Within AM05, La₂SbSe [Imma, orthorhombic] (remark: doubtful: it includes the strain energy of another functional's geometry) is found to have a configurational energy (R3̄m ordering taken as zero) of 5.584 meV per atom.
SnGeSe₂ [Fd3̄m, cubic] was studied in TPSSh (remark: doubtful: it includes the strain energy of another functional's geometry), where its configurational energy (R3̄m ordering taken as zero) equals 0.139 meV per atom.
Zr₃TaSe₈ [P2/m, monoclinic] was studied in r2SCAN+rVV10 (remark: doubtful), where its configurational energy (R3̄m ordering taken as zero) equals 3.617 meV per atom.